formula & space group & system & method & remark & result \\
\hline
cubic SrCaSn$_{2}$O$_{6}$ & Fm$\bar{3}$m & external pressure of 7.5 GPa & DFT (PBE) & - & calculated energy gap 2.13 eV \\
trigonal strontium disilicide (SrSi$_{2}$) & P$\bar{3}$m1 & fixed CaSi$_{2}$ cell & revPBE & - & density of electronic states g(E) within roughly 0.2 eV on either side of the Fermi level 0.226 states/eV per atom; avg. Fermi velocity v$_{F}$ 6.232 10⁵ m/s \\
orthorhombic manganese tetraboride (MnB$_{4}$) & Immm & alternating spin-up and spin-down (001) planes & DFT-LDA & doubtful: it includes the strain energy of another functional's geometry & total energy relative to the ferromagnetically initialized calculation -1.73 meV per Mn atom \\
trigonal manganese trichloride (MnCl$_{3}$) & P3$_{2}$12 & - & rVV10 & not the ground state; doubtful: the cells may differ in a second way, such as a distortion that only some of them made, so their differences needn't come from the stated change & crystal density 2.892 g/cm3; c-axis lattice parameter 17.30 Å \\
monoclinic GeSi$_{3}$O$_{8}$ & C2/m & -1% equibiaxial strain in (100) & DFT (PBEsol) & - & calculated smallest valence-to-conduction band gap at the same k-point 4.051 eV \\
3C-aluminium nitride & - & - & WC & - & CBM effective mass 0.36 mₑ \\
monoclinic Co$_{3}$NiSi$_{8}$ & C2/m & under uniaxial strain of +2% in the [100] direction & DFT-LDA & - & density of electronic states g(E) within roughly 0.4 eV on either side of the Fermi level 0.291 states/eV per atom \\
tetragonal ZnSn$_{3}$O$_{4}$ & I4mm & - & SevenNet-l3i5+D3(BJ) (machine-learned potential) & doubtful: the cell is unstable against strain in DFT & G$_{H}$ 14.23 GPa; isotropic Young's modulus in the Voigt–Reuss–Hill (VRH) scheme 37.40 GPa; c$_{11}$ 148.7 GPa; c$_{12}$ 12.32 GPa; c$_{13}$ 8.57 GPa; c$_{33}$ 28.75 GPa \\